DFT results

GeSi3 (Fmm2, no. 42) (+2% uniaxial strain along [100]) was studied in r²SCAN, where its d_max from Ge to its first coordination shell equals 2.432 angstrom and its mean ε_trans equals -0.402 %.